DFT results

COS (R3m) | vdW-DF3-opt1 | C33: 40.10 GPa | C44: 2.92 GPa | Poisson's ratio from the Hill-averaged bulk and shear moduli: 0.270
trigonal SiGeC₂ (P3m1, no. 156), P = 4 GPa | GGA-PBEsol | directional harmonic mean hole mass ⟨1/mh*⟩⁻¹: 0.580 m_0
triclinic C₃₆H₂₂Br₃N₁₀ (P1̄, no. 2), P = 0.5 GPa | rVV10 | largest local magnetic moment (spin contribution): 0.000 μB
beta-molybdenum digermanide, (100) in-plane biaxial strain of -1.2% | HSE | electronic density of states near the Fermi level (within about 0.2 eV): 0.056 states/eV per atom
orthorhombic Cd₅Ru₆P (Immm, no. 71), P = 20 GPa | r²SCAN | electronic density of states near the Fermi level (within about 0.4 eV): 0.781 states/eV per atom | spin polarization near the Fermi level: -19.41 % | largest local magnetic moment (spin contribution): 0.986 μB
rhombohedral ErNaTe₂ (R3̄m, no. 166) | r²SCAN | C44: 18.48 GPa | largest local magnetic moment (spin contribution): 2.943 μB | Poisson's ratio from the Hill-averaged bulk and shear moduli: 0.240 | longitudinal wave velocity of the polycrystalline aggregate: 3.154 km/s | transverse acoustic velocity vT in polycrystalline form: 1.845 km/s | elastic Debye temperature θD: 193.2 K
hexagonal Hg₃Ir₂Sc₃ (P6̄2m, no. 189) | r²SCAN | calculated band gap: 0.00 eV
rhombohedral NiCu₂Ru₅ (R3̄m, no. 166) | MACE-MPA-0 (machine-learned potential) | C11: 391.2 GPa | C12: 212.8 GPa | C13: 145.8 GPa | C33: 458.2 GPa | C44: 39.95 GPa
hexagonal SnZr₂ (P6₃/mmc, no. 194) | MACE-MPA-0 (machine-learned potential) | ΔEf: -0.47 eV per atom
orthorhombic SnSSe (I2₁2₁2₁, no. 24) | r²SCAN | ΔEf: -0.40 eV per atom
orthorhombic Ti₂ZrN (Cmmm, no. 65) | r²SCAN | transverse acoustic velocity vT in polycrystalline form: 4.187 km/s | elastic Debye temperature θD: 558.0 K
rhombohedral Ni₂Fe₃Co₂ (R3m, no. 160) | SevenNet-l3i5 (machine-learned potential) | ΔEf: -0.01 eV per atom